HSE06 ΔSCF on r²SCAN+rVV10 geometries run on clean (0001) face of Al2O3 in the alpha phase, Se atom (bonded to 2 H, and to Al of the surface) of intact adsorbed H2Se, areal coverage of 0.73 per square nanometer (remark: its lab check passed, but had no case like this; its calibration, in a metal, may not carry over; at best metastable, as a reacted form is lower) finished: Se 3d5/2 core-level binding energy (CLBE, from the surface's pre-adsorption vacuum level, aligned to one measured peak) = 62.11 eV